{"formula": "cubic Sr2PdAg (110)", "sg": "#225", "case": "5.3 Å thick", "xc": "rev-vdW-DF2", "remark": "doubtful", "density of states within about 0.2 eV of the Fermi energy [states/eV per atom]": 0.563}
{"formula": "SrAg2GeSi", "sg": "I4mm", "case": "(100) surface, 8.7 Å film", "xc": "rev-vdW-DF2", "density of states within about 0.2 eV of the Fermi energy [states/eV per atom]": 0.350}
{"formula": "ScNiAl2", "case": "(001)-cut slab, thickness of about 13 Å, with substitution of the outermost Al by Zn", "xc": "PBEsol", "remark": "doubtful: the average over energy may be far from the value at the Fermi level itself, and can even change the other way", "density of states within about 0.2 eV of the Fermi energy [states/eV per atom]": 0.596}
{"formula": "TiCuAl", "sg": "P-6m2", "case": "(11-20) surface, 4.2 Å film", "xc": "r2SCAN+rVV10", "density of states within about 0.2 eV of the Fermi energy [states/eV per atom]": 1.109}
{"formula": "hexagonal La3AgAl3Ge2 (10-10)", "sg": "#189", "case": "6.3 Å thick", "xc": "HSE03", "density of states within about 0.2 eV of the Fermi energy [states/eV per atom]": 0.303}
{"formula": "orthorhombic Ir3Ni (110)", "sg": "#47", "case": "4.4 Å thick", "xc": "HSE06", "density of states within about 0.2 eV of the Fermi energy [states/eV per atom]": 0.996}
{"formula": "Y4RuCu3", "case": "(110)-cut slab, ≈7-Å-thick layer", "xc": "EV93", "density of states within about 0.2 eV of the Fermi energy [states/eV per atom]": 0.810}
{"formula": "monoclinic Sr2Pt2Al3 (001)", "sg": "#12", "case": "19.4 Å thick", "xc": "BEEF-vdW", "density of states within about 0.2 eV of the Fermi energy [states/eV per atom]": 0.418}
{"formula": "trigonal Pt2AuAg3 (0001)", "sg": "#164", "case": "7.1 Å thick", "xc": "HSE06", "density of states within about 0.2 eV of the Fermi energy [states/eV per atom]": 0.348}
{"formula": "tetragonal SrAu2Sn2 (100)", "sg": "#129", "case": "9.3 Å thick", "xc": "r2SCAN", "remark": "doubtful", "density of states within about 0.2 eV of the Fermi energy [states/eV per atom]": 0.506}
{"formula": "Ir4Zn5", "case": "(110)-cut slab, slab thickness ca. 11 Å, Miller indices {100} in the underlying cubic lattice, Cd substitution at the outermost Zn positions", "xc": "MS0", "density of states within about 0.2 eV of the Fermi energy [states/eV per atom]": 0.929}
{"formula": "monoclinic ScPdIn2 (110)", "sg": "#12", "case": "6.7 Å thick", "xc": "r2SCAN", "remark": "doubtful", "density of states within about 0.2 eV of the Fermi energy [states/eV per atom]": 0.793}
{"formula": "monoclinic IrCo2Cu2Al5", "sg": "#12", "xc": "r2SCAN", "density of states within about 0.2 eV of the Fermi energy [states/eV per atom]": 0.441}
{"formula": "monoclinic ordered CdS0.75Se0.25", "sg": "#12", "xc": "BEEF-vdW", "density of states within about 0.2 eV of the Fermi energy [states/eV per atom]": 0.081}
{"formula": "V3Ag2", "sg": "I4/mmm", "case": "(110) surface, 8.5 Å film", "xc": "r2SCAN+SOC", "density of states within about 0.2 eV of the Fermi energy [states/eV per atom]": 0.775}
{"formula": "YNi2B2C", "sg": "I4/mmm", "case": "(100) surface, 5.3 Å film", "xc": "r2SCAN", "density of states within about 0.2 eV of the Fermi energy [states/eV per atom]": 0.494}
{"formula": "orthorhombic PdAg2 (001)", "sg": "#62", "case": "9.1 Å thick", "xc": "PBEsol", "density of states within about 0.2 eV of the Fermi energy [states/eV per atom]": 0.350}
{"formula": "orthorhombic MnNi5 (010)", "sg": "#65", "case": "20.9 Å thick", "xc": "HSE06", "density of states within about 0.2 eV of the Fermi energy [states/eV per atom]": 0.238, "spin polarization around the Fermi energy [%]": -6.63, "largest on-site spin moment [μB]": 3.850}
{"formula": "orthorhombic MgTiAu4", "sg": "#65", "xc": "HSE06", "density of states within about 0.2 eV of the Fermi energy [states/eV per atom]": 0.256}
{"formula": "TaW3", "sg": "Immm", "case": "(010) surface, 9.0 Å film", "xc": "HISS", "density of states within about 0.2 eV of the Fermi energy [states/eV per atom]": 0.503}
{"formula": "monoclinic Sn2MnTe4", "sg": "#12", "xc": "HSEsol", "density of states within about 0.2 eV of the Fermi energy [states/eV per atom]": 0.291, "spin polarization around the Fermi energy [%]": 2.34, "largest on-site spin moment [μB]": 4.292}
{"formula": "Sc2SbSe", "sg": "P-6m2", "xc": "PBEsol", "density of states within about 0.2 eV of the Fermi energy [states/eV per atom]": 0.480, "mean magnitude of the group velocity on the Fermi surface [10⁵ m/s]": 4.092, "G_VRH [GPa]": 45.45, "VRH-averaged elastic modulus E [GPa]": 114.0, "C11 [GPa]": 113.8, "C12 [GPa]": 43.72}
{"formula": "hexagonal Ti4GaGeN2 (11-20)", "sg": "#187", "case": "6.0 Å thick", "xc": "PBEsol", "density of states within about 0.2 eV of the Fermi energy [states/eV per atom]": 0.618}
{"formula": "tetragonal ZrS", "sg": "#129", "xc": "r2SCAN+SOC", "density of states within about 0.2 eV of the Fermi energy [states/eV per atom]": 0.621, "mean magnitude of the group velocity on the Fermi surface [10⁵ m/s]": 5.048}